formula; system; method; remark; result
TiO2 in its rutile form; (100) film strained 50% of the way to the lattice of SnO2, space group Pnn2; DFT (PBEsol); not checked against measurements; "strain energy relative to the stress-free cell 72.9 meV per formula unit; mean in-plane stress (positive if tensile) 8.7 GPa; strain imposed on the film's plane through the basal lattice constant (positive if tensile) 1.91 %; strain imposed on the film's plane through lattice constant c (positive if tensile) 4.63 %"
perovskite LaLuO3; (001) film at -3% biaxial strain, space group P21/m; DFT-LDA; not checked against measurements; "strain energy relative to the stress-free cell 116.2 meV per formula unit; mean in-plane stress (positive if tensile) -9.2 GPa"
perovskite SrTiO3 with 1 Ba for Sr in 4 formula units; (001) film at +2% biaxial strain, space group Pmm2; r2SCAN+rVV10; "not checked against measurements; functionals give different space groups; for one orientation of the dopants"; "strain energy relative to the stress-free cell 30.6 meV per formula unit; mean in-plane stress (positive if tensile) 4.0 GPa"
rutile TiO2 with 2 Al for Ti and 1 O vacancy in 8 formula units; lowest arrangement found, (001) film at +1% biaxial strain, space group Cm; DFT (PBEsol); not checked against measurements; "strain energy relative to the stress-free cell 5.4 meV per formula unit; mean in-plane stress (positive if tensile) 2.8 GPa"
rutile-type TiO2 with 1 substitutional Mg on the Ti sublattice and 1 vacancy on the O sublattice per 8-formula-unit cell; (001) film, biaxial strain ε = 0%, minimum-energy configuration among those sampled, Cm space group; DFT-LDA; not checked against measurements; "strain energy relative to the stress-free cell 0.0 meV per formula unit; mean in-plane stress (positive if tensile) 0.0 GPa"
rutile TiO2; (101) film strained 25% of the way to the lattice of MoO2, space group P21/c; DFT-LDA; not checked against measurements; "strain energy relative to the stress-free cell 7.8 meV per formula unit; mean in-plane stress (positive if tensile) 3.9 GPa; strain imposed on the film's plane through the basal lattice constant (positive if tensile) 1.44 %; strain imposed on the film's plane through lattice constant c (positive if tensile) -1.38 %"
perovskite CaHfO3; (001) film at +1% biaxial strain, space group P21/m; DFT-LDA; not checked against measurements; "strain energy relative to the stress-free cell 14.7 meV per formula unit; mean in-plane stress (positive if tensile) 3.7 GPa"
perovskite modification of LaScO3; (001) layer biaxially strained by +1%, P21/m space group; DFT (PBEsol); not checked against measurements; "strain energy relative to the stress-free cell 12.8 meV per formula unit; mean in-plane stress (positive if tensile) 2.9 GPa"
perovskite modification of SrTiO3; (111) layer biaxially strained by 0%, P-1 space group; DFT-LDA; not checked against measurements; "strain energy relative to the stress-free cell 0.5 meV per formula unit; mean in-plane stress (positive if tensile) 0.1 GPa"
perovskite modification of PbTiO3; (001) film at 0% biaxial strain, space group Amm2; DFT (PBEsol); not checked against measurements; "strain energy relative to the stress-free cell 27.7 meV per formula unit; mean in-plane stress (positive if tensile) 0.5 GPa"
rutile TiO2 with 2 Al for Ti and 1 O vacancy in 16 formula units; lowest arrangement found, (101) film at 0% biaxial strain, space group Cm; DFT (PBEsol); "not checked against measurements; functionals give different space groups; for one orientation of the dopants"; "strain energy relative to the stress-free cell 0.0 meV per formula unit; mean in-plane stress (positive if tensile) 0.0 GPa"
rutile TiO2 with 1 Ge for Ti in 8 formula units; (001) film at -2% biaxial strain, space group C2/m; DFT (PBEsol); not checked against measurements; "strain energy relative to the stress-free cell 27.8 meV per formula unit; mean in-plane stress (positive if tensile) -7.5 GPa"